ωB97M-V/SMD//B3LYP-D4 predicts that the aqueous cleavage of the Ge-O bond of Ge(OH)2F-OSiH3 (a cluster model of SiGe's oxide) by water (3 further explicit waters, in pure water, associative path) (remark: this method missed its lab check) has a Gibbs energy of the product complex relative to the separated reactants (25 °C) of 16.3 kJ/mol.
r2SCAN-D4/SMD//B3LYP-D4 predicts that Nb–O bond cleavage in NbO(OH)2-ONbO(OH)2 (a cluster model of Nb2O5) by HCl in aqueous solution (3 more waters included explicitly, 1 mol dm⁻³ etchant with its components already associated, metal first takes up the new ligand) (remark: this method missed its lab check; includes the metal's uptake of water; the metal may hold too few waters; forms with a further bridge, which can be much lower, were left out) has a Gibbs energy of the product complex relative to the separated reactants (25 °C) of -6.2 kJ/mol.